We ran DFT (LDA) on the (100) surface of Zr2O2STe in P21 (5.8 Å film) and found that its average nearest-neighbor distance ⟨d_NN⟩ is 2.193 angstrom, its geometric slab thickness excluding atomic radii is 4.867 angstrom and its minimum interatomic distance is 1.889 angstrom.
We ran DFT (PBEsol) on the (100) surface of Cd2ZnS3 in C2 (12.0 Å film) and found that its specific surface energy is 0.45 J/m^2.
We ran WC on Cu₃Sn in Pmmn and found that its density of states N(E) averaged over approximately E_F ± 0.4 eV is 0.275 states/eV per atom.
When the (110) surface plane of indium monoantimonide-I (thickness t = 13.9 Å) is calculated with DFT (PBEsol), the electron affinity χ is 3.99 eV. Experiment gives it an electron affinity of 4.59 eV (single crystal, (110) face, photoelectric threshold minus gap).
When an atomically thin sheet of Mo₂S₃Se in Cm (layer count 2) is calculated with rVV10 (remark: doubtful), the electron affinity χ is 4.76 eV.
When the (001) surface plane of face-centered cubic metallic silver (thickness t = 12.0 Å) is calculated with DFT (r2SCAN), the density of states N(E) averaged over approximately E_F ± 0.2 eV is 0.240 states/eV per atom.
When a (110)-oriented film of aluminium (Al) (~10 Å thick) is calculated with DFT (LDA), the work function is 4.05 eV.
When the (112̄0) surface plane of ScGaN₂ in P3m1 (thickness t = 6.7 Å) is calculated with PW91, the electron affinity χ is 2.51 eV.